Calculated properties

At the DFT (PBEsol) level, ZrAu (P4/nmm) shows a density of electronic states g(E) within roughly 0.2 eV on either side of the Fermi level of 0.535 states/eV per atom and an average Fermi velocity of 5.026 10⁵ m/s.

At the DFT (PBEsol) level, a (100)-oriented slab of YAu (≈11 Å thick, Au → Co substitution at the outermost Au sites) shows a density of electronic states g(E) within roughly 0.2 eV on either side of the Fermi level of 0.779 states/eV per atom, a spin polarisation in the vicinity of the Fermi level of -7.64 % and a maximum local spin moment of 1.103 Bohr magnetons.

According to r2SCAN meta-GGA, the (10-10) Mg2Ni3P surface (P63/mmc) (d_slab = 8.5 Å) has a density of electronic states g(E) within roughly 0.2 eV on either side of the Fermi level of 0.580 states/eV per atom.

At the HSE12 level, MnCo4Ni4 (I4/mmm) shows a density of electronic states g(E) within roughly 0.2 eV on either side of the Fermi level of 0.171 states/eV per atom, a spin polarisation in the vicinity of the Fermi level of 10.11 % and a maximum local spin moment of 3.878 Bohr magnetons.